First-principles data

compound  symmetry  case  theory  remark  result
non-crystalline Ga-Zn oxide of metal composition Ga:Zn = 1:2  -  O atom (bonded to 2 Ga and 1 Zn at 1.82 to 1.90 Å), quenched sample no. 3, free of defects  r2SCAN meta-GGA  such values missed their lab check; a learned potential made the glass  quadrupole coupling C_Q of ¹⁷O 4.54 MHz; field-gradient asymmetry η 0.29
reaction AlH(N(CH3)2)2* → Al(N(CH3)2)2* + H* on Al/Ru-terminated RuAl(110)  -  -  optB88-vdW//rev-vdW-DF2  the same calculation in rev-vdW-DF2 missed its lab check; the top lies below the separated reactants or products  activation barrier from the adsorbed reactant 0.16 eV; energy of the transition state relative to the gas-phase reactant -3.24 eV
GaN (gallium nitride)  -  Mg incorporated on the Ga sublattice complexed with Ca incorporated on the Ga sublattice, charge-state-specific ground-state geometry  r2SCAN meta-GGA  the pair may not be bound; not checked against measurements  lowest principal value of the elastic dipole (positive if it expands the crystal) (charge -2, Fermi level at the valence band top) 16.6 eV; middle principal value of the elastic dipole (positive if it expands the crystal) (charge -2, Fermi level at the valence band top) 17.8 eV; highest principal value of the elastic dipole (positive if it expands the crystal) (charge -2, Fermi level at the valence band top) 18.3 eV
the reaction CHCHCH* → CHCHC* + H* on Rh(100)  -  -  optB88-vdW//rev-vdW-DF2  the same calculation in rev-vdW-DF2 missed its lab check  activation barrier from the adsorbed reactant 0.95 eV
the reaction SiI3N(CH3)2* → SiI2N(CH3)2* + I* on Si-terminated ZrSi2(021) (axes c < a < b)  -  -  r2SCAN+rVV10//rev-vdW-DF2  not checked against measurements  reaction energy (each species adsorbed separately) -1.87 eV
beta-Si3N4  P63/m  C on Si's site next to a vacancy of N, on the N site with 3 Si neighbours at a mean 1.73 Å, net spin 1 μB at charge +2 and 0 μB at charge +1  r2SCAN meta-GGA  one charge is never the lowest (negative U); one charge would lose its carrier to a band; from an extrapolated curve; such barriers missed their lab check, and real ones can be far lower  Marcus capture barrier (electron capture at charge +2) 2.33 eV; Marcus capture barrier (hole capture at charge +1) 0.45 eV
CaF<sub>2</sub>(111) slab  -  reaction Ca* + 2 F* + 2 Si(CH3)3(OCH3)(g) → Ca vacancy + Ca(OCH3)2(g) + 2 SiF(CH3)3(g) at a top Ca atom (originally bonded to 7 F), lateral cell area of 1.52 nm²  r2SCAN+rVV10  this method missed its lab check on which materials etch  overall reaction energy per atom removed 6.79 eV
diffusive transport of hydrogen in the bulk of iridium  -  -  DFT (PBEsol)  the same calculation in r2SCAN missed its lab check  migration barrier of the interstitial H 0.43 eV
H<sub>2</sub>O<sub>2</sub>/HF-mediated oxidation of the Ge-Ge bond of Ge(OH)<sub>3</sub>-GeH<sub>3</sub> (cluster model for Ge) in water  -  3 extra explicit H2O, preassociated etchant at 1 mol/L, multistep oxidation  r2SCAN-D4/SMD//B3LYP-D4  this method missed its lab check; the change with temperature is unreliable; B3LYP-D4 and ωB97M-V disagree, so the saddle may be misplaced; ωB97M-V's barriers for Ge and SiGe are far above those from measured etch rates  log10 of the Eyring rate per bond in s⁻¹ (80 °C, 1 mol/L of preassociated etchant) -1.6
first transition state in the aqueous cleavage of the Si-O bond of Si(OH)2-O in the ring Si(OH)2O(SiH2O)2 (a cluster model of strained SiO2) by HF2⁻ with NH4⁺  -  3 further explicit waters, etchant at 1 mol/L, its parts already together, associative path; at this point: Si-F forms and H transfer  B3LYP-D4/C-PCM  -  Si-O distance (bond to the leaving group) 1.647 Å; magnitude of the imaginary frequency 157 cm-1; Si-F distance (forming bond) 2.221 Å; angle between the forming bond and the bond to the leaving group 83 degrees
SiH<sub>3</sub>Cl* → SiH<sub>3</sub>* + Cl* on Ni/Si-terminated NiSi(111) with 1.9 (EtCp) per nm² already adsorbed  -  simulation cell of 1.54 nm² in the surface plane  optB88-vdW//rev-vdW-DF2  the same calculation in rev-vdW-DF2 missed its lab check on clean surfaces' barriers; the clean surface was searched harder than the layer; it binds differently on the clean surface; the clean surface's cell may differ in width  energy of the transition state less that on the clean surface, both relative to the gas -0.45 eV
the gas-phase oxidative addition Pt(CH3)2(CO) + SiH2Cl2 → Pt(SiH2Cl)(CH3)2Cl(CO)  -  -  PW6B95-D3(BJ)//ωB97X-D3(BJ)  the same calculation in ωB97M-V missed its lab check on activation energies  activation enthalpy at 298 K (from separated reactants, singlet path) -22.4 kJ/mol
non-crystalline In-Ga oxide of metal composition In:Ga = 1:1  -  O atom (bonded to 3 In; 3.24 Å from the defect) at an O vacancy (charge 0; the missing O was bonded to 3 In and 1 Ga; nearest metals In at 1.6 Å, In at 2.0 Å, Ga at 2.4 Å, In at 2.4 Å and In at 3.7 Å)  LAK on r2SCAN geometries  such values missed their lab check; a learned potential made the glass  quadrupole coupling C_Q of ¹⁷O 4.79 MHz
non-crystalline In-Zn oxide of metal composition In:Zn = 1:3  -  Zn atom (bonded to 5 O; 2.45 Å from the defect) at two interstitial H from a split H2 (charge 0; as one H on metal and a hydroxyl; the metals nearest to either H are Zn at 1.6 Å, Zn at 1.7 Å, Zn at 2.5 Å, Zn at 2.5 Å and In at 2.7 Å)  HSE06 on r2SCAN geometries  such values missed their lab check; a learned potential made the glass; includes a lasting rearrangement of the glass  quadrupole coupling C_Q of ⁶⁷Zn 13.0 MHz
amorphous mixed oxide of indium, gallium and zinc in the atomic proportions 1:3:6  -  O atom (bonded to 2 Ga and 1 Zn; 3.69 Å from the defect) at an O vacancy holding two H (charge +2; as one H on metal and a hydroxyl; the missing O was bonded to 4 Zn; nearest metals Zn at 1.8 Å, Zn at 2.1 Å, Zn at 2.7 Å, Zn at 2.9 Å and Ga at 3.5 Å)  HSE06 on r2SCAN geometries  such values missed their lab check; a learned potential made the glass  quadrupole coupling C_Q of ¹⁷O 5.43 MHz
β-Ga2O3  C2/m  Hf on Ga's site next to Li on Ga's site, in its lowest form at each charge  HSEsol  its two charges lie on unlike sites or axes; not checked against measurements  transition level above valence band (+1/0) 0.81 eV; pressure coefficient of the transition level's height above the valence band (+1/0) 1 meV/GPa; pressure coefficient of the transition level's depth below the conduction band (+1/0) 44 meV/GPa
P_In near the interface of pseudomorphic In<sub>0.5</sub>Ga<sub>0.5</sub>As on InP(001)  -  d = 3.8 Å from interface 1 into InP, NN: 4 P  HSE06 hybrid DFT  one site in one model; one charge is only metastable; this method missed its lab check  transition level above valence band of In0.5Ga0.5As (+1/0) 0.54 eV; transition level below conduction band of In0.5Ga0.5As (+1/0) -0.02 eV; transition level above valence band of InP (+1/0) 1.00 eV; transition level below conduction band of InP (+1/0) 0.32 eV; transition level above valence band of In0.5Ga0.5As (0/-1) 1.26 eV; transition level below conduction band of In0.5Ga0.5As (0/-1) -0.75 eV
hydroxylated α-Al2O3(0001), with 15.3 bridging OH per nm²  -  band of the antisymmetric Al-O stretch of O bonded to two Al and Hf (mixed with the skeletal bend at Hf bonded to Cl and three O; 3 modes per cell) at the reacting site after the step O-H* + (O)2HfCl2* → (O)3HfCl* + HCl (earlier: HfCl4 binds at O-H and loses Cl as HCl, then the grafted group loses Cl as HCl to another O-H), 1.4 nm² cell  r2SCAN+rVV10  such values missed their lab check in r2SCAN+rVV10; the product may have lower forms; less sure, as it couples to atoms that were held  harmonic wavenumber of the band's lowest mode 618 cm-1; harmonic wavenumber of the band's highest mode 669 cm-1
OsAl  Pm-3m, cubic  -  r2SCAN meta-GGA  not checked against measurements  bulk ballistic conductance per area at 300 K (along [001]) 1.26 ×10¹⁵ S/m²
Ge (germanium)  -  F interstitial complexed with a substitutional S impurity, total magnetic moment 1 μB for q = 0 and 0 μB for q = -1  HSE06 hybrid DFT  one charge is never the lowest (negative U); it has rearranged away from the named sites  transition level above valence band (0/-1) 0.59 eV; transition level below conduction band (0/-1) 0.20 eV
the gas-phase dissociative ionization e⁻ + Y(NH2)(NMe2)2 → Y(NMe2)2 + NH2⁺ + 2 e⁻  -  -  r2SCAN-D4//ωB97X-D3(BJ)  not checked against measurements  thermochemical threshold energy at 0 K 15.01 eV
wurtzite AlN  P63mc  Sr on Al's site, charge +2, spin 3/2, about Cs symmetry, nucleus: Al with 4 N at 1.84 to 1.91 Å, 1.91 Å from the atom with the most spin, mean of 4 alike  DD-PBE0 on HSE06 geometries  the ground state is unsure; the isotropic part lacks core polarization  isotropic ²⁷Al hyperfine coupling a -8.98 MHz; axial ²⁷Al hyperfine coupling b (A∥ = a + 2b) 0.27 MHz
monoclinic zirconia  P2<sub>1</sub>/c, monoclinic  Hf incorporated on the Zr sublattice complexed with F incorporated on the O sublattice, charge 0, spin 1/2, on the O site with 3 Zr at a mean 2.09 Å, about C1 symmetry, nucleus: O with 4 Zr at 2.14 to 2.28 Å, 2.21 Å from the atom with the most spin  HSE06 hybrid DFT  -  principal ¹⁷O hyperfine value (smallest in size) 6.24 MHz; principal ¹⁷O hyperfine value (middle in size) 8.72 MHz; principal ¹⁷O hyperfine value (largest in size) -10.8 MHz; core-polarization part of the isotropic ¹⁷O hyperfine coupling 2.82 MHz
molybdenite (molybdenum disulfide)  P6<sub>3</sub>/mmc, hexagonal  Ta incorporated on the Mo sublattice complexed with N incorporated on the S sublattice, 2H polytype, at the measured lattice, charge -1, Cs symmetry, atom: the defect's N, with 2 Mo and 1 Ta as neighbours  r2SCAN meta-GGA  -  on-site force constant (stiffest axis, with all other atoms held) 17.7 eV/Å²; on-site force constant (middle axis, with all other atoms held) 16.5 eV/Å²; on-site force constant (softest axis, with all other atoms held) 13.8 eV/Å²
GaP (gallium phosphide)  -  Ta incorporated on the Ga sublattice, total magnetic moment 0 μB for q = +2 and 1 μB for q = +1  HISS  such barriers missed their lab check, and real ones can be far lower  classical capture barrier from the configuration-coordinate curves (hole capture at charge +1) 0.05 eV; Marcus capture barrier (hole capture at charge +1) 0.05 eV
amorphous mixed oxide of indium, gallium and zinc in the atomic proportions 1:2:1  -  O atom (neighbours Ga at 1.92 Å (which has 4 O), In at 2.23 Å (4 O), In at 2.23 Å (6 O); 3.18 Å from the defect) at an O vacancy with one H 3.8 Å away (charge 0; as H on metal; the missing O was bonded to 1 In and 2 Ga; the metals nearest to the vacant site are In at 1.5 Å, Ga at 1.8 Å, Zn at 2.3 Å, Ga at 2.8 Å and Zn at 3.7 Å)  HSE06 on r2SCAN geometries  a learned potential made the glass; this form is never the stable one in HSE06  net s spin on the atom (in its PAW sphere) 0.005 electrons; net p spin on the atom (in its PAW sphere) 0.086 electrons
a shorted capacitor of tetragonal (P4mm) PbZr0.5Ti0.5O3 (001) between Au(001) electrodes  -  16 cation planes thick, ending in (Zr,Ti)O2 below and PbO above, ordered alloy, fcc Au strained to fit the film, abrupt single-domain model, polarized away from the top interface, planes counted from the interface that the polarization points away from  r2SCAN+rVV10  not checked against measurements  mean cation Bader charge in cation plane 13 1.40 e; mean cation Bader charge in cation plane 14 2.47 e; mean cation Bader charge in cation plane 15 1.41 e; mean cation Bader charge in cation plane 16 2.38 e
InGaZnO<sub>4</sub> quenched into the amorphous state at 3 K ps⁻¹  -  O atom (bonded to 2 In, 1 Ga and 1 Zn; 2.74 Å from the defect) at an O vacancy (charge +2; the missing O was bonded to 1 In and 1 Ga; nearest metals In at 2.3 Å, Zn at 2.9 Å, Ga at 3.1 Å, In at 3.2 Å and In at 3.3 Å)  r2SCAN meta-GGA  not checked against measurements; a learned potential made the glass; includes a lasting rearrangement of the glass; without the cell's charged background, about 0.2 eV higher per unit of positive charge; with the core hole its sign may differ  initial-state O 1s binding-energy shift (relative to its element's mean in the defect-free film) 0.80 eV; initial-state O 1s binding-energy shift (relative to the same atom without the defect) 0.60 eV
bond-breaking step MoOCl<sub>3</sub>* → MoOCl<sub>2</sub>* + Cl* on aluminum-precovered molybdenum (110), 14.3 Al nm⁻²  -  simulation cell of 1.12 nm² in the surface plane  optB88-vdW//rev-vdW-DF2  the same calculation in rev-vdW-DF2 missed its lab check on clean surfaces' barriers; it may split as it lands  activation barrier from the adsorbed reactant 0.08 eV
α-quartz GeO2  P3121  Al on Ge's site next to F on O's site, charge +1, spin 1/2, about C1 symmetry, nucleus: Ge with 4 O at 1.73 to 1.75 Å, 4.03 Å from the atom with the most spin  PBEsol on HSE06 geometries  HSE06, which gave the structure, may spread the hole too far; the isotropic part lacks core polarization  isotropic ⁷³Ge hyperfine coupling a 4.13 MHz; axial ⁷³Ge hyperfine coupling b (A∥ = a + 2b) -0.07 MHz
the reaction Co(CH2CHCH2)(CO)3* + H* → Co(CO)3* + CH3CHCH2* on Co(0001)  -  -  harmonic transition-state theory on r2SCAN+rVV10//rev-vdW-DF2  the same calculation in rev-vdW-DF2 missed its lab check on barriers; a ligand is bound by another atom than usual; its magnetic state may differ from rev-vdW-DF2's  log10 of the forward rate constant in s⁻¹ (200 °C, per site at unit coverages) 1.5; log10 of the forward rate constant in s⁻¹ (300 °C, per site at unit coverages) 3.6; log10 of the forward rate constant in s⁻¹ (400 °C, per site at unit coverages) 5.1; log10 of the backward rate constant in s⁻¹ (300 °C, per site at unit coverages) 0.2
Si<sub>0.75</sub>Ge<sub>0.25</sub>(001)/SiO<sub>2</sub> heterostructure with the Si<sub>0.75</sub>Ge<sub>0.25</sub> epitaxially strained to Si  -  Ge atom (bonded to 4 Si at 2.41 to 2.70 Å; 2.1 Å from the defect's centre; 6.6 Å into the Si0.75Ge0.25 from the interface) at a Ge vacancy (charge -2; 7.7 Å into the Si0.75Ge0.25 from the interface) in a stack  HSE06 ΔSCF  atoms' shifts narrowly missed their lab check; one small model of the interface; the alloy is an ordered stand-in  core-level Ge 2p binding-energy shift (relative to the same atom without the defect) -1.06 eV